Simulation summary

Q: What does r²SCAN give for Fe4Co8Al3Si (Pm-3m, No. 221)?
A: The D_calc is 7.435 g cm⁻³, the nearest-neighbor distance averaged over all atoms is 2.426 Å, the a is 5.641 Å and the mean bond length between the Al site and its 8 nearest neighbours is 2.454 Å.

Q: What does r²SCAN give for Ca3V2O6 (R-3c, No. 167)?
A: The D_calc is 4.079 g cm⁻³, the nearest-neighbor distance averaged over all atoms is 2.076 Å, the a is 9.188 Å, the c is 10.63 Å and the mean bond length between the V site and its 6 nearest neighbours is 2.027 Å.

Q: What does r²SCAN give for V2Ni (I4/mcm)?
A: The D_calc is 7.061 g cm⁻³, the nearest-neighbor distance averaged over all atoms is 2.404 Å, the a is 5.737 Å, the c is 4.590 Å and the mean bond length between the V site and its 15 nearest neighbours is 2.783 Å.

Q: What does GGA-PBEsol give for RaO (radium oxide) (F-43m, No. 216)?
A: The D_calc is 7.266 g cm⁻³, the nearest-neighbor distance averaged over all atoms is 2.619 Å, the a is 6.048 Å and the shortest interatomic distance involving Ra is 2.619 Å.

Task: estimate the GGA-PBEsol result for Y5ScAl2O2 (Amm2, No. 38).
Answer: D_calc 4.726 g cm⁻³, nearest-neighbor distance averaged over all atoms 2.483 Å, a 9.249 Å, unit cell dimension b 3.546 Å, c 12.33 Å and mean bond length between the Al site and its 8 nearest neighbours 3.048 Å

Task: estimate the GGA-PBEsol result for VFe5Al4 (P4/mmm, No. 123).
Answer: D_calc 6.364 g cm⁻³, nearest-neighbor distance averaged over all atoms 2.444 Å, a 2.835 Å, c 14.22 Å and mean bond length between the V site and its 8 nearest neighbours 2.415 Å

Q: What does r²SCAN give for Ni8Al2P (Immm, No. 71)?
A: The D_calc is 7.478 g cm⁻³, the nearest-neighbor distance averaged over all atoms is 2.282 Å, the a is 4.000 Å, the unit cell dimension b is 5.082 Å, the c is 12.11 Å and the average distance from the Ni site to its first coordination shell is 2.488 Å.

Q: What does GGA-PBEsol give for Ge4SnS4Te (R3m, No. 160)?
A: The D_calc is 5.146 g cm⁻³, the nearest-neighbor distance averaged over all atoms is 2.660 Å, the a is 3.896 Å, the c is 48.99 Å and the mean bond length between the Ge site and its 6 nearest neighbours is 2.741 Å.

Task: estimate the r²SCAN result for CdZr3C2 (P63/mmc).
Answer: D_calc 6.810 g cm⁻³, nearest-neighbor distance averaged over all atoms 2.440 Å, a 3.346 Å, c 20.62 Å and mean bond length between the Cd site and its 12 nearest neighbours 3.280 Å

Q: What does GGA-PBEsol give for Co3N2 (I4/mmm)?
A: The D_calc is 7.798 g cm⁻³, the nearest-neighbor distance averaged over all atoms is 1.836 Å, the a is 2.740 Å, the c is 11.62 Å and the average distance from the Co site to its first coordination shell is 1.927 Å.

Q: What does r²SCAN give for CoBiO3 (Pm-3m, No. 221)?
A: The D_calc is 9.847 g cm⁻³, the nearest-neighbor distance averaged over all atoms is 2.037 Å, the a is 3.763 Å and the mean bond length between the Co site and its 6 nearest neighbours is 1.881 Å.

Q: What does r2SCAN+rVV10 give for V2TeSe6 (C2/m, No. 12)?
A: The D_calc is 5.537 g cm⁻³, the nearest-neighbor distance averaged over all atoms is 2.532 Å, the a is 16.44 Å, the unit cell dimension b is 3.565 Å, the c is 7.446 Å and the ∠(a, c) of the conventional cell is 104.8 deg.